Computed values

monoclinic NaH3SeO5 [No. 9]
functional: DFT (r2SCAN)
remark: doubtful: two programs disagree under PBEsol
hole mass (harmonic mean over directions): 6.313 m_e

hexagonal LaYH6O6 [No. 174]
functional: WC
hole mass (harmonic mean over directions): 0.965 m_e

cubic aluminium chloride [No. 221]
functional: DFT (r2SCAN)
remark: doubtful
hole mass (harmonic mean over directions): 1.050 m_e

monoclinic InGa3Se2S2 [No. 6]
functional: PBE+D3(BJ)
hole mass (harmonic mean over directions): 0.275 m_e

monoclinic Cd4P6ICl [No. 5]
functional: GLLB-SC
hole mass (harmonic mean over directions): 0.576 m_e

tetragonal InAl2PAs2 [No. 119]
functional: DFT (PBEsol)
hole mass (harmonic mean over directions): 0.201 m_e
shear modulus (Hill average): 35.79 GPa
Young's modulus (Hill average): 91.91 GPa
elastic constant C11: 127.5 GPa
elastic constant C12: 32.36 GPa

monoclinic silver tetrachloroaluminate [No. 12]
functional: PBE+D3
remark: doubtful
hole mass (harmonic mean over directions): 2.872 m_e

monoclinic ScIn3AlGaN6 [No. 8]
functional: DFT (PBEsol)
hole mass (harmonic mean over directions): 0.435 m_e
energy of mixing from ScIn3Al2N6 and ScIn3Ga2N6 in the Cm structure: -0.080 meV/atom

triclinic AlIn3P2As2 [No. 1]
functional: DFT (r2SCAN)
hole mass (harmonic mean over directions): 0.186 m_e
energy of mixing from In2PAs and Al2PAs in the Cm structure: 6.675 meV/atom

monoclinic ordered ZrS0.5Se1.5 [No. 8]
functional: DFT (LDA)
hole mass (harmonic mean over directions): 0.338 m_e

TaNb3N4 [C2]
functional: DFT (PBEsol)
remark: doubtful
hole mass (harmonic mean over directions): 0.828 m_e

tetragonal ordered ZnS0.8Te0.2 [No. 119]
functional: optB86b-vdW
hole mass (harmonic mean over directions): 0.464 m_e

tetragonal RbK2AuO [No. 123]
functional: DFT (PBEsol)
remark: doubtful: the gap is so narrow that the bands may be inverted
hole mass (harmonic mean over directions): 1.486 m_e

Bi4Sb2Te9, 2D form
functional: DFT (PBEsol)
hole mass (harmonic mean over directions): 0.493 m_e

rhombohedral ordered AlP0.5As0.5 [No. 160]
functional: DFT (LDA)
hole mass (harmonic mean over directions): 0.272 m_e

monoclinic Zn3GaAlN4 [No. 9]
functional: SCAN
hole mass (harmonic mean over directions): 1.091 m_e

gallium(II) selenide, 2D form
functional: DFT (PBEsol)
hole mass (harmonic mean over directions): 3.090 m_e

monoclinic H4SnN2F2 [No. 12], 2D form, 1 layer thick
functional: rev-vdW-DF2
remark: doubtful
hole mass (harmonic mean over directions): 0.872 m_e

beta-gallium(II) sulfide [No. 194], 2D form, 1 layer thick
functional: PBE+D3(BJ)
remark: doubtful
hole mass (harmonic mean over directions): 3.530 m_e

tetragonal LuOBiS2 [No. 129], 2D form, 1 layer thick
functional: PBE+D3(BJ)
hole mass (harmonic mean over directions): 0.103 m_e

tetragonal Tl2ScAlF8 [No. 139]
functional: DFT (PBE)
hole mass (harmonic mean over directions): 1.482 m_e

monoclinic niobium(V) oxide [No. 11], 2D form, 2L
functional: PBE+D3(BJ)
remark: doubtful
hole mass (harmonic mean over directions): 4.631 m_e

monoclinic Al6As5P [No. 8]
functional: optB88-vdW
hole mass (harmonic mean over directions): 0.268 m_e

Hf3Si3N8 [Imm2]
functional: revTPSS
remark: doubtful
hole mass (harmonic mean over directions): 2.026 m_e

Cs2PtI6 [Fm-3m]
functional: DFT (PBEsol)
remark: doubtful
hole mass (harmonic mean over directions): 0.759 m_e

rhombohedral ordered GeTe0.25Se0.75 [No. 160]
functional: DFT (PBE)
hole mass (harmonic mean over directions): 0.299 m_e
shear modulus (Hill average): 21.31 GPa
Young's modulus (Hill average): 52.91 GPa
elastic constant C11: 86.07 GPa
elastic constant C12: 23.88 GPa
elastic constant C13: 22.32 GPa

triclinic Al5In3Ga4As12 [No. 1]
functional: PBE+D4
hole mass (harmonic mean over directions): 0.123 m_e

InGaSeS, 2D form
functional: DFT (PBEsol)
remark: doubtful
hole mass (harmonic mean over directions): 3.560 m_e

orthorhombic HfSn2GeO8 [No. 71]
functional: DFT (PBEsol)
hole mass (harmonic mean over directions): 1.587 m_e

Cd4S2SeTe [Pm]
functional: DFT (r2SCAN)
hole mass (harmonic mean over directions): 0.297 m_e

monoclinic ScIn2Ga3N6 [No. 8]
functional: rev-vdW-DF2
hole mass (harmonic mean over directions): 0.454 m_e

SnSi5 [I-4m2]
functional: DFT (PBE)
remark: doubtful: the gap is so narrow that the bands may be inverted
hole mass (harmonic mean over directions): 0.189 m_e